At the r2SCAN level, NiTh₂S₄ [P2₁] shows a theoretical band gap of 1.1 eV.
At the r2SCAN level, YWN₃ [C2/c] shows a magnetic moment of 0.0 μB/atom.